{"compound": "Ta2MoB2", "space_group": "P4/mbm, no. 127", "method": "r²SCAN", "B_0 [GPa]": 294}
{"compound": "Y2RhPt3In2", "space_group": "P3m1, no. 156", "method": "r²SCAN", "B_0 [GPa]": 133}
{"compound": "NpO2(IO3)", "space_group": "Pna21, no. 33", "method": "r²SCAN", "B_0 [GPa]": 33}
{"compound": "HfZrPt", "space_group": "P4/mmm", "method": "r²SCAN", "B_0 [GPa]": 153}
{"compound": "KCaBe2(BO3)2F", "space_group": "P-31c, no. 163", "method": "r²SCAN", "B_0 [GPa]": 110}
{"compound": "Na-ordered gamma-NaCo2O4", "method": "r2SCAN+U", "B_0 [GPa]": 100}
{"compound": "Y2ZrN3", "space_group": "I4/mmm, no. 139", "method": "r²SCAN", "B_0 [GPa]": 194}
{"compound": "ordered FeTe0.75Se0.25", "space_group": "P1, no. 1", "method": "r2SCAN+rVV10", "B_0 [GPa]": 23}
{"compound": "Nb6RuAl", "space_group": "Pm-3", "method": "r²SCAN", "B_0 [GPa]": 194}
{"compound": "HfTi2Te4", "space_group": "C2/m", "method": "r2SCAN+rVV10", "B_0 [GPa]": 56}
{"compound": "Hf2MnAg", "space_group": "P4/mmm, no. 123", "method": "r²SCAN", "B_0 [GPa]": 138}
{"compound": "LaMg4Ni2", "space_group": "P42/mnm", "method": "r²SCAN", "B_0 [GPa]": 56}
{"compound": "CoPtGe2", "space_group": "P21/m, no. 11", "method": "r²SCAN", "B_0 [GPa]": 170}
{"compound": "Sr4TiRuO8", "space_group": "Cmmm, no. 65", "method": "r²SCAN", "B_0 [GPa]": 134}
{"compound": "Zr13Zn2", "space_group": "P-1, no. 2", "method": "r²SCAN", "B_0 [GPa]": 97}
{"compound": "HfSnO4", "space_group": "I41md, no. 109", "method": "r²SCAN", "B_0 [GPa]": 216}